Simulation summary

crystal  space group  system  method  result
tiemannite (HgSe)  -  hole-type charge carriers  HSE06 + spin-orbit coupling  maximum S²σ/τ at room temperature 6.5 ×10¹⁰ W/(m K² s); maximum S²σ/τ at 600 K 24 ×10¹⁰ W/(m K² s); maximum S²σ/τ at 900 K 49 ×10¹⁰ W/(m K² s)
Ba2SrMoO6  C2/m, monoclinic  hole-type charge carriers  HSE06 + spin-orbit coupling  Seebeck coefficient S at T = 600 K and doping concentration 1e+18 cm⁻³ 785 μV/K; Seebeck coefficient S at T = 600 K and doping concentration 1e+19 cm⁻³ 587 μV/K; Seebeck coefficient S at T = 600 K and doping concentration 1e+20 cm⁻³ 390 μV/K; Seebeck coefficient S at T = 600 K and doping concentration 1e+21 cm⁻³ 203 μV/K